ScAl7N8 [Cm], interstitial Si, an ordered alloy / DD-RSH-CAM (remark: a lower state may be missing; this method missed its lab check) / trap level E_t − E_v (+2/0) 4.19 eV / trap depth E_c − E_t (+2/0) 1.82 eV
oxidative addition reaction Mo(C6H6)(CO)2 + SiH2Cl2 → Mo(SiH2Cl)(C6H6)Cl(CO)2 in the gas phase / ωB97X-D3(BJ) (remark: the path may end in a higher isomer of the product) / Hirshfeld atomic charge q(Mo) in the product 0.28 e
β-Ga2O3 [C2/m], Ca on Ga's site next to a vacancy of Ga, charge -1, spin 1/2, on the Ga site with 4 O at a mean 1.84 Å and the Ga site with 6 O at a mean 2.00 Å, about C1 symmetry, nucleus: Ga with 6 O at 1.93 to 2.18 Å, 2.18 Å from the atom with the most spin / DD-PBE0 on HSE06 geometries / C_Q(⁶⁹Ga) 22.6 MHz / N↑ − N↓ in the atom's Voronoi cell 0.002 electrons
SiH3 adsorbed on Si-terminated tetragonal MoSi2(112) precovered with 16.9 F per nm², 1.24 nm² cell / rev-vdW-DF2 (remark: the surface itself rearranges; the layer rearranges into a higher form than its reference, and a lower one may exist; the layer has a lower arrangement that the search missed; may include a further rebuilding of the surface) / minimum Si(ads)-Si(surf) bond distance 2.41 Å / longest Si–H bond in the adsorbed species 1.49 Å
shorted capacitor of wurtzite Al0.67Sc0.33N (0001) on Al(111) and under Ru(0001), 8 cation planes thick, ordered alloy with zigzag chains of the rarer cation, fcc Al and hcp Ru strained to fit the film, abrupt single-domain model / LDA on r2SCAN+rVV10 geometries (remark: not checked against measurements; an electrode reconstructed) / ΔΦ_Bn (mean of top and bottom interfaces, up minus down polarization) 0.30 eV / energy difference between the two polarisation directions (upward minus downward) -0.73 J/m²
γ-InSe:Zn (R3m) with 3.12% of In replaced by Zn (5.3 × 10^20 cm^-3), bulk layered host, neutral dopants in periodic supercell geometry at the site neighboring 3 Se and 1 In (bottom half of the layer in z), lattice held at undoped r2SCAN+rVV10 values, site sym. 3m, w/o SOC / r2SCAN on r2SCAN+rVV10 geometries (remark: not checked against measurements; another form is close in energy, and other methods may prefer it) / number of mobile holes per impurity atom 1
TaAs (tantalum monoarsenide) [I41md], freestanding nanowire (growth direction [100], diameter 1.86 nm), 54 atoms per unit cell, composition Ta27As27 / RPBE on rescaled r2SCAN geometries (remark: partly reconstructed from the ideal cut) / density of states at the Fermi level 0.479 states/(eV atom)
polar o-phase (Pca21) ZrO2 (100) film with 6 layers of metal ions and vacuum on both sides, polar along c, bare 1×2 cell, Hf-doped (1 Hf for Zr per 51 Å² cell), dopants at the outermost cation layer / PBEsol on r2SCAN+rVV10 geometries (remark: the same calculation in r2SCAN+rVV10 missed its lab check; the doped film is only metastable; the doped film is only metastable with the dopants in the middle) / segregation energy from the film's middle (negative if favorable) 0.077 eV per Hf
amorphous phase of In-Ga-Zn-O with 10:1:1 cation stoichiometry, O atom (bonded to 4 In; 2.92 Å from the defect) at an O vacancy with one H 3.3 Å away (charge -1; as H on metal; the missing O was bonded to 2 Ga and 1 Zn; the metals nearest to the vacant site are Ga at 1.6 Å, In at 2.0 Å, Ga at 2.2 Å, Zn at 3.3 Å and In at 3.7 Å) / HSE06 on r2SCAN geometries (remark: such values missed their lab check; a learned potential made the glass; it may ionize in a larger cell; metals trap two of the electrons, and in HSE06 such forms are almost never as stable as charge +1; includes a lasting rearrangement of the glass; the sign means little, as η is near 1) / C_Q(¹⁷O) -2.05 MHz
Si–Ge bond cleavage in SiH2(GeH3)-GeH3 (a cluster model of SiGe) by HF2⁻ in aqueous solution, no added explicit waters, c(etchant) = 1 mol dm⁻³, via an associative pathway / ωB97M-V/C-PCM//B3LYP-D4 (remark: this method missed its lab check; the change with temperature is unreliable; with so few waters the barrier may be far off; ωB97M-V's barriers for Ge and SiGe are far above those from measured etch rates) / log10 of the per-bond transition state theory rate in s⁻¹ at 80 °C in 1 M etchant 3.1
hexagonal wurtzite Al0.67Sc0.33N(0001) slab between the Ti-terminated (111) surfaces of two TiN electrodes shorted together, 8 cation planes thick, ordered alloy with zigzag chains of the rarer cation, rock-salt TiN strained to fit the film, single domain, with 1/3 O added for each outermost cation at its top interface / r2SCAN+rVV10 (remark: not checked against measurements; the electrode is strained by up to 5.6%; an interface reacted) / energy difference between the two polarisation directions (upward minus downward) -0.52 J/m²
oxygen vacancy (V_O) close to the interface between amorphous La2O3 and amorphous HfO2, site in the amorphous La2O3 film, 3.5 Å off interface 1, CN = 4 (La) / DFT-HSE06 (remark: one site in one model; the glass itself may hold the carrier; the defect moves or rebonds away from this site; includes a wider rearrangement of the stack; not converged with the cell's size; a lower structure may be missing; this method missed its lab check) / +2/0 CTL referenced to the VBM of amorphous La2O3 4.13 eV / separation between the amorphous La2O3 conduction-band edge and the +2/0 trap level, E_C − E_t 0.59 eV / +2/0 CTL referenced to the VBM of amorphous HfO2 4.83 eV / separation between the amorphous HfO2 conduction-band edge and the +2/0 trap level, E_C − E_t 0.72 eV
HfO2 (hafnium(IV) oxide) [Pca21], complex formed by Al at the Hf position and F at the O position, charge -1, spin 1/2, on the O site with 3 Hf at a mean 2.10 Å, about C1 symmetry, nucleus: Hf with 6 O at 2.05 to 2.38 Å and 1 F at 2.47 Å, with the most spin / r2SCAN on HSE06 geometries (remark: hardly checked against measurements for such a metal; this charge is never the stable one; the electron may be partly the host's own; the orbital term is left out, and may be large; the isotropic part lacks core polarization) / Hf-177 isotropic HFCC 11.6 MHz / axial part (A∥ − A_iso)/2 of the ¹⁷⁷Hf hyperfine tensor 5.09 MHz
CH3C(CH2)OH adsorbed on the Ir (100) facet / rev-vdW-DF2 / ΔZPE_ads 0.02 eV / net QTAIM charge on the adsorbate -0.09 e / Δφ on adsorption at 1.19 nm² per adsorbate -0.79 eV / highest-frequency harmonic mode of the adsorbate 3528 cm-1
rhombohedral yttrium oxide fluoride [R-3m], Fe at the Y position / DD-RSH-CAM (remark: this method missed its lab check on levels) / ZPL (h⁺ capture at q = -1) 5.10 eV / Franck–Condon relaxation energy on hole trapping by the -1 charge state 1.68 eV / average phonon energy for hole capture in charge state -1 61 meV / S (Huang–Rhys, lower bound) for h⁺ capture at q = -1 27.7 / ΔE_b (classical, nonradiative hole capture, q = -1) 1.74 eV / luminescence peak if a centre of charge -1 captures a hole radiatively 3.42 eV
adsorbate-free Co(0001), B atom (bonded to 3 Cl, and to 3 Co of the surface) of intact adsorbed BCl3, 1.19 nm⁻² coverage / RPBE ΔSCF on r2SCAN+rVV10 geometries (remark: not checked against measurements; at best metastable, as a reacted form is lower) / B 1s BE shift from B with 3 bonded Cl neighbors in BCl3 vapor (WF of the adsorbate-free surface added) -3.39 eV